Computed values

When Y substituting for Ca in anhydrite (CaSO4) (space group Cmcm) (16.7% Y) is calculated with PBE, the net magnetic moment of the simulation cell (spin only) is 0.926 Bohr magnetons and the max. atomic spin moment ms is 0.545 Bohr magnetons.

We ran PBE on the As_Se defect (site 3 of 4) in Zn4MgSSe4 (space group No. 8) (1 in 12) (remark: doubtful) and found that its net magnetic moment of the simulation cell (spin only) is 0.998 Bohr magnetons.

When the Al_Sn defect (site 2 of 3) in SnMgO2 (space group No. 6) (1 in 6) is calculated with r2SCAN+D3(BJ), the net magnetic moment of the simulation cell (spin only) is 0.999 Bohr magnetons and the max. atomic spin moment ms is 0.190 Bohr magnetons.

We ran PBE on a neutral O vacancy (next to 3 Mg and 1 Ti) in inverse spinel Mg2TiO4 (space group Imma) (28-atom cell) (remark: doubtful: the moment doesn't fit the electron count, so bands are partly filled on this k-mesh) and found that its net magnetic moment of the simulation cell (spin only) is 1.481 Bohr magnetons and its max. atomic spin moment ms is 0.201 Bohr magnetons.

When the Mo_Ni⁰ defect in tetragonal strontium nickel molybdate (40-atom cell) is calculated with PBEsol, the net magnetic moment of the simulation cell (spin only) is 7.998 Bohr magnetons and the max. atomic spin moment ms is 1.511 Bohr magnetons.

When the Br_S defect in wurtzite cadmium(II) sulfide (25% Br) is calculated with PBEsol (remark: doubtful), the net magnetic moment of the simulation cell (spin only) is 0.002 Bohr magnetons and the max. atomic spin moment ms is 0.001 Bohr magnetons.

We ran mBJ on the Ti_W⁰ defect in WTiN2 (space group No. 25) (32-atom cell) (remark: doubtful) and found that its net magnetic moment of the simulation cell (spin only) is 0.438 Bohr magnetons and its max. atomic spin moment ms is 0.200 Bohr magnetons.

When the Al_Sb⁰ defect in InAl3Sb4 (space group No. 215) (32-atom cell) is calculated with r2SCAN (remark: doubtful), the net magnetic moment of the simulation cell (spin only) is 0.249 Bohr magnetons and the max. atomic spin moment ms is 0.014 Bohr magnetons.

We ran RPBE on the Ge_B defect in a sheet of AlBN2 (1 in 8) and found that its net magnetic moment of the simulation cell (spin only) is 1 Bohr magnetons and its max. atomic spin moment ms is 0.165 Bohr magnetons.

When a neutral Sc vacancy in Sc2Ge2Te5 (space group P-3m1) (36-atom cell) is calculated with PBEsol (remark: doubtful: the moment doesn't fit the electron count, so bands are partly filled on this k-mesh), the net magnetic moment of the simulation cell (spin only) is 0.763 Bohr magnetons and the max. atomic spin moment ms is 0.071 Bohr magnetons.

We ran LDA on the H_O defect in CaCl2-type titania (under -1.5% of biaxial strain in the (100) plane, 3.12% H) (remark: doubtful) and found that its net magnetic moment of the simulation cell (spin only) is 0.392 Bohr magnetons and its max. atomic spin moment ms is 0.113 Bohr magnetons.

When the Ga_Si defect (site 1 of 5) in SnSi5C6 (space group No. 156) (1 in 15) is calculated with SCAN (remark: doubtful), the net magnetic moment of the simulation cell (spin only) is 0.252 Bohr magnetons and the max. atomic spin moment ms is 0.032 Bohr magnetons.

We ran PBE on Mo substituting for Re in ReFe3 (space group P63/mmc) (1 in 6) (remark: doubtful) and found that its net magnetic moment of the simulation cell (spin only) is 0.724 Bohr magnetons.

When the Bi_Se defect in trigonal selenium (3.7% Bi) is calculated with r2SCAN+D3(BJ) (remark: doubtful), the net magnetic moment of the simulation cell (spin only) is 0.189 Bohr magnetons and the max. atomic spin moment ms is 0.034 Bohr magnetons.

When C substituting for N (site 6 of 8) in GeSi2N4 (space group Pm) (1 in 16) is calculated with PBE, the net magnetic moment of the simulation cell (spin only) is 0.999 Bohr magnetons and the max. atomic spin moment ms is 0.352 Bohr magnetons.

We ran PBE+U on the N_O defect (4-fold site) in VMnLiO4 (space group No. 63) (12.5% N) (remark: not the ground state) and found that its net magnetic moment of the simulation cell (spin only) is 9 Bohr magnetons and its max. atomic spin moment ms is 4.289 Bohr magnetons.